| Compound | Space group | Case | Theory | Remark | Result |
|---|---|---|---|---|---|
| tetragonal francium rubidium vanadium telluride FrRb2VTe4 | I-42m, tetragonal | at the lattice parameters of FrRb2TaTe4 | SOGGA11 | - | harmonic average of the effective mass of holes over crystal directions 1.997 m0 |
| monoclinic InTeBr | C2/m, monoclinic | - | r2SCAN+D3(BJ) | - | harmonic average of the effective mass of holes over crystal directions 0.740 m0 |
| triclinic C16H4Cl4N4 | P-1, triclinic | under biaxial strain of +1% in the (001) plane, other dimensions fixed | rVV10 | doubtful | harmonic average of the effective mass of holes over crystal directions 1.309 m0 |
| CsRbH2Cl4 | I422 | at 1.5 GPa | mBJ | doubtful | harmonic average of the effective mass of holes over crystal directions 1.971 m0 |
| triclinic C8H14O6Se2 | P-1, triclinic | - | rVV10 | doubtful | harmonic average of the effective mass of holes over crystal directions 4.334 m0 |
| orthorhombic CH4N2Se | Pmc21, orthorhombic | under +5.4% shear between [100] and [001] | rVV10 | doubtful | harmonic average of the effective mass of holes over crystal directions 1.046 m0 |
| orthorhombic sodium zinc aluminum selenide NaZn2AlSe4 | Ama2, orthorhombic | - | N12 | doubtful | harmonic average of the effective mass of holes over crystal directions 0.778 m0 |
| Li2InAlSSe3 | P1 | - | PBEsol | - | harmonic average of the effective mass of holes over crystal directions 0.600 m0; median of the energy distribution of optical transitions 5.632 eV |